Calculated properties

formula & symmetry & system & theory & remark & result \\
\hline
4H-SiC & P63mc & interstitial F next to interstitial O, 4H polytype, charge +1, on the C site with 4 Si at 1.88 to 1.90 Å & DFT-r2SCAN & such values missed their lab check & initial-state C 1s binding-energy shift from the perfect crystal (one atom 1.0 Å from the defect's centre) 4.26 eV; initial-state Si 2p binding-energy shift from the perfect crystal (one atom 1.6 Å from the defect's centre) 1.47 eV; initial-state Si 2p binding-energy shift from the perfect crystal (mean over 2 atoms 2.4 Å from the defect's centre) 0.33 eV; initial-state C 1s binding-energy shift from the perfect crystal (mean over 2 atoms 2.5 Å from the defect's centre) 0.29 eV; initial-state Si 2p binding-energy shift from the perfect crystal (one atom 2.7 Å from the defect's centre) 1.15 eV; initial-state C 1s binding-energy shift from the perfect crystal (mean over 3 atoms 3.0 Å from the defect's centre) 0.30 eV \\
cubic diamond (carbon) & - & complex of substitutional N and substitutional O (N_C–O_C), charge +1 & DFT-r2SCAN & such values missed their lab check & initial-state C 1s binding-energy shift from the perfect crystal (mean over 3 atoms 2.0 Å from the defect's centre, the lower in value of 2 sorts there) 1.37 eV; initial-state C 1s binding-energy shift from the perfect crystal (mean over 3 atoms 2.0 Å from the defect's centre, the higher in value of 2 sorts there) 2.74 eV; initial-state C 1s binding-energy shift from the perfect crystal (mean over 2 atoms 2.6 Å from the defect's centre, the lower in value of 2 sorts there) 0.82 eV; initial-state C 1s binding-energy shift from the perfect crystal (mean over 2 atoms 2.6 Å from the defect's centre, the higher in value of 2 sorts there) 1.10 eV; initial-state C 1s binding-energy shift from the perfect crystal (mean over 3 atoms 3.2 Å from the defect's centre) 0.85 eV; initial-state C 1s binding-energy shift from the perfect crystal (mean over 3 atoms 3.3 Å from the defect's centre) 0.35 eV \\